Formula  Symmetry  System  Functional  Remark  Result  experimental value
SrMgZn4  P6/mmm  -  PBEsol  -  energy of formation -0.21 eV per atom  -
VGa3O7  R3m  -  PBEsol+U  -  mean electronic relative permittivity 4.129; long-wavelength refractive index (mean over directions) 2.032; birefringence (extraordinary less ordinary index) -0.010  -
PdV2  P4/nmm  -  PET-OMAD-S (machine-learned potential)  -  shear modulus (Hill average) 50.81 GPa; Young's modulus (Hill average) 139.8 GPa; elastic constant C11 242.1 GPa; elastic constant C12 159.8 GPa; elastic constant C13 163.4 GPa; elastic constant C33 233.7 GPa  -
GaAuZr2  Pmmm  -  PBEsol  -  volume 18.6 Å³ per atom  -
Pd2Y2O5  P42/m  -  SevenNet-0 (machine-learned potential)  -  elastic constant C44 28.13 GPa; highest zone-centre vibration of the computed cell 553.3 cm⁻¹; Poisson's ratio (Hill average) 0.362; longitudinal speed of sound in a polycrystal 5.147 km/s; transverse speed of sound in a polycrystal 2.391 km/s; elastic Debye temperature 342.4 K  -
ZnNiRuZr  Pmmm  -  PET-OMat-S (machine-learned potential)  -  lowest optical phonon at the zone centre (negative if imaginary) 138.4 cm⁻¹  -
Rh2LaB2O  I4/mmm  [110]–[001] shear strain: +1.5%  r²SCAN  -  computed band gap 0.00 eV  -
Sn2AsPS6  R3  -  r2SCAN+rVV10  -  density 3.576 g/cm³; mean distance to the nearest neighbour 2.260 Å; lattice constant a 6.646 Å; lattice constant c 19.51 Å; mean distance from P to its 4 nearest neighbours 2.100 Å; mean distance from As to its 4 nearest neighbours 2.217 Å  -
Be5Hf  P6/mmm  -  PBEsol+SOC  -  density of states within about 0.2 eV of the Fermi level 0.252 states/eV per atom  -
Au2WTi3  P4/mmm  -  MACE-MPA-0 (machine-learned potential)  without LO-TO splitting  top optical phonon 268 cm⁻¹  -
Ta3W2Mo  Cmm2  -  MACE-MPA-0 (machine-learned potential)  -  shear modulus (Hill average) 88.36 GPa; Young's modulus (Hill average) 239.8 GPa; Poisson's ratio (Hill average) 0.357; longitudinal speed of sound in a polycrystal 4.926 km/s; transverse speed of sound in a polycrystal 2.324 km/s; elastic Debye temperature 302.6 K  -
AuCd-type IrMo  -  (001) in-plane biaxial strain of -2%  HSE06  -  computed band gap 0.00 eV  unstrained IrMo (Pmma): band gap = 0 eV (a metal, no gap)
PdLaSb  F-43m  -  HSE06  -  mean electron mass 0.44 electron masses  -
ordered Ti1.5Zr1.5Au  R32  -  r²SCAN  -  resistivity at 300 K 49.2 μΩ cm  -
Mn2Ge  P63/mmc  [0001]–[11-20] shear strain: +3%  PBEsol  -  density of states within about 0.2 eV of the Fermi level 0.936 states/eV per atom; spin polarisation near the Fermi level -19.17 %; largest spin moment on one atom 2.159 μB; energy relative to the unstrained cell 1.012 meV/atom; shear stress 0.954 GPa  -
PtCo3N  Pm-3m  (001) in-plane biaxial strain of +2%  HSE06  -  net moment 1.24 μB per atom  -
RaLi4Sb2  R-3m  -  r²SCAN  -  lowest optical phonon at the zone centre (negative if imaginary) 60.36 cm⁻¹  -
Y3In2Sc2N7  R3m  -  PBEsol  -  bulk modulus 182 GPa  -
Sn2BaS3  C2/c  -  PBEsol  -  bulk modulus 20 GPa  -
Ni2Mo  Fd-3m  -  MS2  -  computed band gap 0.00 eV  -
ScCoNi2B2  Cccm  -  LDA (VWN)  -  computed band gap 0.00 eV  -
HfZr2TiN4  Pmm2  -  PBEsol  -  density of states within about 0.2 eV of the Fermi level 0.282 states/eV per atom; shear modulus (Hill average) 155.2 GPa; Young's modulus (Hill average) 390.8 GPa; Poisson's ratio (Hill average) 0.259; longitudinal speed of sound in a polycrystal 7.410 km/s; transverse speed of sound in a polycrystal 4.227 km/s  -
CuAuMg2  Fm-3m  -  HSEsol+SOC  -  density of states within about 0.2 eV of the Fermi level 0.238 states/eV per atom; mean Fermi velocity 13.51 10⁵ m/s  -
CO2  Ibam  -  HSE06  doubtful: it includes the strain energy of another functional's geometry  energy of formation -0.72 eV per atom  -